Formula & Space group & System & Functional & Remark & Result \\
\hline
hexagonal Al₃Y & P6₃/mmc & vacant Al site (Va_Al) & PBEsol + dilute-defect thermodynamics with r²SCAN vibrations & the same calculation in r2SCAN missed its lab check on diffusion in compounds & log10 of the equilibrium defect site fraction (per lattice site) at 400 °C, on-stoichiometry -10.9; base-10 logarithm of the equilibrium number of defects per lattice site at 400 °C in off-stoichiometric material with 0.2 at.% excess aluminum -13.1; base-10 logarithm of the equilibrium number of defects per lattice site at 400 °C in off-stoichiometric material with 0.2 at.% excess yttrium -7.6 \\
bimolecular gas-phase exchange SiHCl₃ + AlI₃ → SiHCl₂I + AlClI₂ & - & - & PW6B95-D3(BJ)//ωB97X-D3(BJ) & not checked against measurements & ΔH_rxn at 298 K 10.0 kJ/mol \\
InGaZnO₄ (amorphous, low density, 5.24 g/cm³) & - & O atom (bonded to 1 Ga and 3 Zn; 3.46 Å from the defect) at interstitial H (charge -1; as a hydroxyl; nearest metals Ga at 2.5 Å, In at 2.8 Å, Zn at 3.1 Å, Ga at 3.2 Å and Zn at 5.4 Å) & DFT-r2SCAN & not checked against measurements; a learned potential made the glass; it may ionize in a larger cell; metals trap two of the electrons, and in HSE06 such forms are almost never as stable as charge +1; includes a lasting rearrangement of the glass; without the cell's charged background, about 0.2 eV higher per unit of positive charge; with the core hole its sign may differ & initial-state contribution to the O 1s binding energy shift from the average over O atoms in the defect-free film 0.69 eV; initial-state oxygen 1s core-electron binding energy minus that of the same atom without the defect 0.10 eV \\
one Li atom on suspended single-layer 1H-TaS₂ with two vertically aligned S vacancies, one per face & - & - & RPBE on rev-vdW-DF2 geometries & the same calculation in r2SCAN+rVV10 missed its lab check & energy at the penetration transition state, referenced to the free atom 0.04 eV; energy at the top of the pass-through path measured from the adatom state on the pristine monolayer 3.30 eV \\
NH₂NH* → NHNH* + H* on Rh(111) & - & - & RPBE//rev-vdW-DF2 & not checked against measurements & ΔE of reaction with adsorbates at infinite separation 0.29 eV \\
V_O with 2 added F near the a-HfO₂/a-SiO₂ interface & - & d_int = 0.3 Å (in a-HfO₂, from interface #1) & DFT-HSE06 & one site in one model; not checked against measurements & Eb relative to 2 free F atoms (positive if bound), at fixed charge q = 0 10.64 eV; binding energy against dissociation into 2 free F atoms (positive = bound), at EF = EC of amorphous HfO₂ 10.64 eV \\
hydrogen atom occupying an interstitial hole at the Σ3 (112)[11̄0] symmetric tilt CSL boundary in CsCl-structure RhAl & - & area per solute atom of 0.87 nm² & DFT-PBEsol & not checked against measurements & solute-induced change in the work of separation per solute atom in the Rice-Wang model, lowest-energy site on either fracture surface (negative = embrittling) -0.68 eV \\
transition state for the abstraction channel leading to InF₂ + CH₃F in the gas-phase reaction of InF₃ with CH₃ & - & reaction path with 2S+1 = 2 & ωB97X-D3(BJ) & - & length of the In-F bond being cleaved 2.06 Å; Mayer bond order (MBO) of the In–F bond being broken 0.54; interatomic distance R(C-F) of the incipient bond 1.89 Å; Mayer bond order between the bond-forming C and F atoms 0.24 \\
the gas-phase reaction MoO2Br2 + Si(OH)(NH2)3 → MoO2(OSi(NH2)3)Br + HBr & - & second reactant: a molecular model of a silanol on nitride; surface modeled: silicon nitride & ωB97X-D3(BJ) & - & first reactant's reacting Mo–Br bond length 2.38 Å; Mayer bond order in reactant 1 of the Mo–Br bond involved in the reaction 1.03; Hirshfeld stockholder charge of the first reactant's molybdenum atom 0.83 e; R_H–O (reacting bond in reactant 2) 0.96 Å; Mayer bond index for the H-O bond that reacts in the second reactant 0.94 \\
reaction MoO₂I₂* + Al* → MoO₂I* + AlI* on the Mo(110) surface & - & - & harmonic transition-state theory on rev-vdW-DF2 & this method missed its lab check on barriers & log10 of the forward rate constant in site⁻¹ s⁻¹ at 200 °C and unit coverages 5.1; log10 of the forward rate constant in site⁻¹ s⁻¹ at 300 °C and unit coverages 6.5; log10 of the forward rate constant in site⁻¹ s⁻¹ at 400 °C and unit coverages 7.4 \\
the gas-phase reaction Al(iPr-amd)Cl2 → Al(CH3CH(CH3)NC(CH3)NCHCH3)Cl2 + CH3 & - & iPr-amd: N,N'-diisopropylacetamidinate & RPBE//PBE0-D3(BJ) & not checked against measurements & enthalpy of reaction at 298 K 264.6 kJ/mol \\
orthorhombic ScSi & Cmcm & Sc excess of 0.2 at.% & RPBE + dilute-defect thermodynamics & the same calculation in r2SCAN missed its lab check on diffusion in compounds & Q_eff (E_f + Em) for diffusion via Sc vacancies, ∥ a, 300 °C 5.60 eV; effective activation energy for diffusion along a via the Sc antisite-vacancy pair at 300 °C (formation + migration) 3.02 eV; effective diffusion activation energy Ea at 300 °C, Sc self-interstitial mechanism, a direction, sum of formation and migration energies 4.72 eV; effective diffusion activation energy Ea at 300 °C, Si self-interstitial mechanism, a direction, sum of formation and migration energies 6.03 eV \\
hydroxylated (111) surface of MgO with 13.1 bridging OH nm⁻² & - & reaction O-H* + Hf(NMe2)4 → O-Hf(NMe2)3* + HNMe2 (first ligand exchange), 0.91 nm² surface cell & rev-vdW-DF2//r²SCAN+rVV10 & not checked against measurements; includes a rearrangement after desorption & E_des of the gaseous product -0.06 eV \\
gas-phase dissociation InCl3(NHMe2)⁺ (in loosely held pieces) → InCl3 + HNMe2⁺ & - & - & ωB97M-V//ωB97X-D3(BJ) & not checked against measurements & energy change on dissociation at 0 K 0.49 eV \\
the aqueous reaction HF + SiHF2(OH) → SiF3(OH) + H2 & - & undissociated molecules at 1 mol/L in pure water, no explicit solvent & LC-ωPBE-D3(BJ)/SMD//B3LYP-D4 & checked against only a few measurements; the continuum hydrates HF too weakly & ΔG of reaction (25 °C) -100.0 kJ/mol \\
bare (101)-oriented anatase TiO₂ substrate & - & ordered monolayer of the carboxylic acid C19H38O2 (R-COOH → RCOO* + H*, R = octadecyl, H* on a surface anion), packing density 5.17 molecules/nm², 2 per supercell & rev-vdW-DF2 & not checked against measurements & energy change per molecule on reaction of the gas with the uncoated surface (negative if energy is released) -2.66 eV; energy change per unit area on reaction of the gas with the uncoated surface (negative if energy is released) -13.8 eV/nm² \\